[PBEsol on HSE06 geometries] monoclinic HfO₂ [P2₁/c], barium incorporated on the hafnium sublattice complexed with niobium incorporated on the hafnium sublattice (BaHf–NbHf), spin-1/2 center with charge 0 and roughly C1 symmetry (remark: this charge is never the stable one): net spin on all the Ba atoms = 0.03 electrons, net spin on all the Hf atoms = -0.01 electrons, net spin on all the Nb atoms = 0.00 electrons, net spin on all the O atoms = 0.99 electrons